tetragonal ordered CdS<sub>0.5</sub>Te<sub>0.5</sub> (P-4m2), +1.5% isotropic strain within the (110) plane; DFT-LDA (remark: without LO-TO splitting); highest phonon wavenumber at q = 0 (without LO–TO splitting): 267 1/cm